DFT results

We ran r²SCAN on hexagonal NiAs (P6$_{3}$/mmc) (hexagonal wurtzite as starting point) (remark: doubtful: it includes the strain energy of another functional's geometry) and found that its energy relative to the Cmc21 phase is 270.6 meV atom⁻¹.